## tetragonal HfBa2O2S2 [I4/mmm]
r²SCAN results
minimum hafnium–oxygen bond distance d_min: 2.16 Å
minimum hafnium–sulfur bond distance d_min: 2.57 Å
minimum barium–oxygen bond distance d_min: 3.00 Å

## triclinic NiP2TeO8 [P-1]
r2SCAN+U results
minimum phosphorus–oxygen bond distance d_min: 1.49 Å
minimum nickel–oxygen bond distance d_min: 1.93 Å
minimum tellurium–oxygen bond distance d_min: 1.96 Å

## orthorhombic In2Ir2La5 [Cmce]
r²SCAN results
minimum lanthanum–iridium bond distance d_min: 2.85 Å
minimum lanthanum–indium bond distance d_min: 3.37 Å

## tetragonal Sn2AuPdBa [P4/nmm]
r²SCAN results
minimum palladium–tin bond distance d_min: 2.70 Å
minimum gold–tin bond distance d_min: 2.81 Å
minimum barium–gold bond distance d_min: 3.60 Å

## tetragonal Pt12WMg3 [P4/mmm]
r²SCAN results
minimum magnesium–platinum bond distance d_min: 2.74 Å
smallest platinum–platinum separation d_min: 2.74 Å
minimum tungsten–platinum bond distance d_min: 2.74 Å

## tetragonal SnAg2BaGe [I4mm]
r²SCAN results
minimum silver–germanium bond distance d_min: 2.71 Å
minimum tin–germanium bond distance d_min: 2.72 Å
minimum barium–silver bond distance d_min: 3.57 Å

## cubic magnesium selenide (MgSe) [Pm-3n]
r2SCAN+rVV10 results
minimum magnesium–selenium bond distance d_min: 2.57 Å

## monoclinic Ho2SmTl3S6 [C2/m]
r2SCAN+rVV10 results
minimum holmium–sulfur bond distance d_min: 2.73 Å
minimum samarium–sulfur bond distance d_min: 2.79 Å
minimum thallium–sulfur bond distance d_min: 3.18 Å

## triclinic C12H8Br2HgN4 [P-1]
r2SCAN+rVV10 results
minimum carbon–hydrogen bond distance d_min: 1.08 Å
minimum carbon–nitrogen bond distance d_min: 1.16 Å
smallest carbon–carbon separation d_min: 1.38 Å
minimum mercury–bromine bond distance d_min: 2.48 Å

## hexagonal PdCoRe6 [P-6m2]
r²SCAN results
smallest rhenium–rhenium separation d_min: 2.64 Å
minimum rhenium–cobalt bond distance d_min: 2.70 Å
minimum rhenium–palladium bond distance d_min: 2.72 Å

## orthorhombic Ir2Ni4NbTa [Amm2]
r²SCAN results
minimum nickel–iridium bond distance d_min: 2.57 Å
smallest nickel–nickel separation d_min: 2.59 Å
minimum niobium–nickel bond distance d_min: 2.60 Å
minimum tantalum–iridium bond distance d_min: 2.62 Å

## triclinic C17H15NNiO5S [P-1]
r2SCAN+rVV10 results
minimum hydrogen–carbon bond distance d_min: 1.08 Å
minimum carbon–oxygen bond distance d_min: 1.25 Å
minimum nitrogen–carbon bond distance d_min: 1.33 Å
smallest carbon–carbon separation d_min: 1.38 Å
minimum carbon–sulfur bond distance d_min: 1.77 Å
minimum nickel–oxygen bond distance d_min: 1.97 Å

## orthorhombic K8Sb2Se [Immm]
r2SCAN+rVV10 results
minimum potassium–selenium bond distance d_min: 3.25 Å
smallest potassium–potassium separation d_min: 3.43 Å
minimum potassium–antimony bond distance d_min: 3.57 Å

## tetragonal MoScO4Cl [P4/nmm]
r²SCAN results
minimum molybdenum–oxygen bond distance d_min: 1.76 Å
minimum scandium–oxygen bond distance d_min: 2.07 Å
minimum scandium–chlorine bond distance d_min: 2.46 Å

## monoclinic FeLa2 [C2/m]
r²SCAN results
smallest iron–iron separation d_min: 2.36 Å
minimum lanthanum–iron bond distance d_min: 3.02 Å

## trigonal PdNaIO6 [P312]
r²SCAN results
minimum iodine–oxygen bond distance d_min: 1.90 Å
minimum palladium–oxygen bond distance d_min: 2.00 Å
minimum sodium–oxygen bond distance d_min: 2.41 Å